Calculated properties

crystal  system  functional  remark  result
amorphous In-Ga oxide (In:Ga = 2:1)  O atom (bonded to 3 In and 1 Ga; 3.11 Å from the defect) at an O vacancy (charge +2; the missing O was bonded to 2 In and 1 Ga; nearest metals Ga at 2.0 Å, In at 2.3 Å, In at 2.5 Å, Ga at 2.7 Å and In at 3.0 Å)  LAK on r²SCAN geometries  such values missed their lab check; a learned potential made the glass  ¹⁷O quadrupolar coupling constant C_Q 2.39 MHz
amorphous In-Ga-Zn oxide (In:Ga:Zn = 4:1:1)  O atom (bonded to 3 In and 1 Zn; 2.77 Å from the defect) at an O vacancy holding one H (charge +1; as H on metal; the missing O was bonded to 2 In, 1 Ga and 1 Zn; nearest metals Ga at 1.6 Å, Zn at 2.1 Å, In at 2.4 Å, In at 2.5 Å and Ga at 3.2 Å)  HSE06 on r²SCAN geometries  such values missed their lab check; a learned potential made the glass  ¹⁷O quadrupolar coupling constant C_Q 3.95 MHz
amorphous oxide of Ga and Zn in the atomic ratio 5:1  O atom (bonded to 3 Ga at 1.88 to 2.00 Å), defect-free, melt-quenched sample 8  r²SCAN  such values missed their lab check; a learned potential made the glass  ¹⁷O quadrupolar coupling constant C_Q 4.88 MHz; quadrupolar asymmetry 0.48
amorphous oxide with a metal composition of In:Ga:Zn = 10:1:1  O atom (bonded to 2 In and 1 Ga; 2.73 Å from the defect) at an O vacancy with one H 2.3 Å away (charge -1; as H on metal; the missing O was bonded to 3 In; the metals nearest to the vacant site are In at 1.5 Å, In at 1.9 Å, In at 2.3 Å, In at 3.1 Å and In at 3.5 Å)  LAK on r²SCAN geometries  such values missed their lab check; a learned potential made the glass; it may ionize in a larger cell; metals trap two of the electrons, and in HSE06 such forms are almost never as stable as charge +1  ¹⁷O quadrupolar coupling constant C_Q 3.76 MHz
amorphous oxide of In and Zn in the atomic ratio 2:1  O atom (bonded to 1 In and 3 Zn; 2.98 Å from the defect) at an O vacancy holding one H (charge -1; as H on metal; the missing O was bonded to 2 In and 1 Zn; nearest metals In at 1.4 Å, In at 2.0 Å, Zn at 3.1 Å, Zn at 3.2 Å and In at 3.7 Å)  HSE06 on r²SCAN geometries  such values missed their lab check; a learned potential made the glass; metals trap two of the electrons, and in HSE06 such forms are almost never as stable as charge +1; includes a lasting rearrangement of the glass  ¹⁷O quadrupolar coupling constant C_Q -3.48 MHz
amorphous Ga-Zn oxide (Ga:Zn = 2:1)  O atom (bonded to 3 Ga at 1.87 to 1.94 Å), defect-free, quenched sample 6  HSE06 on r²SCAN geometries  such values missed their lab check; a learned potential made the glass  ¹⁷O quadrupolar coupling constant C_Q 6.40 MHz
amorphous oxide of In and Zn in the atomic ratio 5:1  O atom (bonded to 3 In and 1 Zn; 2.79 Å from the defect) at an O vacancy holding two H (charge +2; as one H on metal and a hydroxyl; the missing O was bonded to 3 In; nearest metals In at 2.0 Å, In at 2.3 Å, In at 2.7 Å, Zn at 2.8 Å and In at 3.5 Å)  HSE06 on r²SCAN geometries  such values missed their lab check; a learned potential made the glass  ¹⁷O quadrupolar coupling constant C_Q 2.97 MHz
amorphous oxide of In and Ga in the atomic ratio 1:1  O atom (bonded to 3 In at 2.07 to 2.29 Å), defect-free, melt-quenched sample 5  r²SCAN  such values missed their lab check; a learned potential made the glass  ¹⁷O quadrupolar coupling constant C_Q 3.80 MHz; quadrupolar asymmetry 0.31